Computed values

formula & system & method & remark & result \\
\hline
electron-impact fragmentation of PtBr(CO)$_{2}$ gas into the cation Pt(CO)$_{2}$⁺ and the atomic anion Br⁻ & - & ωB97M-V//ωB97X-D3(BJ) & not checked against measurements & thermochemical threshold energy at 0 K 7.09 eV \\
elementary step SiI* → I* + Si* on the Si-terminated TaSi$_{2}$(10$\bar{1}$2) slab & - & harmonic transition-state theory on r2SCAN+rVV10//rev-vdW-DF2 & the same calculation in rev-vdW-DF2 missed its lab check on barriers; the saddle is mainly another motion than the bond's breaking & log10 of the forward rate constant in s⁻¹ (200 °C) 6.5; log10 of the forward rate constant in s⁻¹ (300 °C) 7.5; log10 of the forward rate constant in s⁻¹ (400 °C) 8.2 \\
an isolated pair of neutral As and Se atoms & lowest electronic state found, relative to the separate atoms & scalar-relativistic PBE0 & not checked against measurements & interaction energy (1.2 Å apart) 51.41 eV; interaction energy (1.3 Å apart) 32.29 eV; interaction energy (1.4 Å apart) 19.38 eV; interaction energy (1.5 Å apart) 10.70 eV; interaction energy (1.6 Å apart) 4.953 eV; interaction energy (1.8 Å apart) -1.081 eV \\
bare Ru(0001) & reaction Ru(chd)(CO)3 → Ru(chd)(CO)2* + CO* (Ru(chd)(CO)3 = tricarbonyl(1,3-cyclohexadiene)ruthenium) at a full inhibitor layer of 3-hexyne (bound by hexyne → C6H9* + ½ H2; 3.2 per nm²), less one molecule per cell,, 1.57 nm² cell, gas at 10 Pa & transition-state theory on r2SCAN+rVV10 & not checked against measurements; from a constrained structure, not a true saddle; other bonds change too; the inhibitors move aside, over an unknown barrier; the rate leaves out the wait in a deeper state, so may be far too fast; the top may be a constrained point on the way into the layer; with estimated vibrations & Arrhenius activation energy of the reaction from the adsorbed state (250 °C) 0.33 eV; log10 of the prefactor of the reaction from the adsorbed state in s⁻¹ (250 °C) 10.6; log10 of the rate constant of the reaction from the adsorbed state in s⁻¹ (250 °C) 7.5; log10 of the reverse rate constant in s⁻¹ (250 °C) -11.4; log10 of the reaction probability per collision (250 °C) -5.9 \\